According to HSE06, hexagonal MgCu6Zn6 (P6/mmm) (remark: doubtful: it includes the strain energy of another functional's geometry) has an enthalpy of formation of -0.08 eV/atom.
At the HSE06 level, orthorhombic NbNiAs (Pnma) (remark: doubtful: it includes the strain energy of another functional's geometry) shows an enthalpy of formation of -0.69 eV/atom.
At the r²SCAN+rVV10 level, Sc5Al3 (I4/mmm) shows an enthalpy of formation of -0.38 eV/atom.
At the r²SCAN level, triclinic Cr3W3Os2S8 (P1) shows an enthalpy of formation of -0.30 eV/atom.
At the HSE06 level, rhombohedral CsRb2Au3Sb2 (R-3m) shows an enthalpy of formation of -0.53 eV/atom.
According to r²SCAN, Ba2PbZr3O9 (C2) has an enthalpy of formation of -3.35 eV/atom.
According to r²SCAN+rVV10, rhombohedral MgSnSi2O6 (R3) (remark: doubtful: it includes the strain energy of another functional's geometry) has an enthalpy of formation of -2.59 eV/atom.
At the HSE06 level, monoclinic ZrTaPtGe2 (Cm) shows an enthalpy of formation of -0.69 eV/atom.
According to PET-OMAD-S+D3(BJ) (machine-learned potential), trigonal ordered Mg0.25Zn0.75Te (P3m1) has an enthalpy of formation of -0.41 eV/atom.
At the LDA level, hexagonal PtAuAg2 (P-6m2) (remark: doubtful: it includes the strain energy of another functional's geometry) shows an enthalpy of formation of -0.01 eV/atom.
According to HSE06, tetragonal ordered Hf1.5Ti0.5Pd (P4mm) (remark: doubtful: it includes the strain energy of another functional's geometry) has an enthalpy of formation of -0.54 eV/atom.
According to PBEsol, orthorhombic ScTiCo4Ga6 (Amm2) has an enthalpy of formation of -0.40 eV/atom.
At the r²SCAN level, cubic Mn3CrPt12 (Im-3m) shows an enthalpy of formation of -0.47 eV/atom.
At the r²SCAN level, orthorhombic FeCu4Se2S2 (Fmm2) shows an enthalpy of formation of -0.33 eV/atom.
According to LDA, Pd2CuSn (Pmmm) (remark: doubtful: it includes the strain energy of another functional's geometry) has an enthalpy of formation of -0.33 eV/atom.
At the optB86b-vdW level, monoclinic CsInBr2 (C2/c) (remark: doubtful: it includes the strain energy of another functional's geometry) shows an enthalpy of formation of -1.45 eV/atom.